RbLiLa2S4 (rubidium lithium lanthanum sulfide) (No. 63) | r²SCAN+rVV10 | Li quadrupolar coupling constant CQ (absolute value) 0.056 MHz | position of the highest-frequency peak in the lithium NQR spectrum 0.028 MHz | electric field gradient (EFG) Vzz at lanthanum nuclei 3.31 ×10²¹ V/m² | EFG asymmetry parameter η at the La site 0.43 | La quadrupolar coupling constant CQ (absolute value) 16.5 MHz | position of the highest-frequency peak in the lanthanum NQR spectrum 3.46 MHz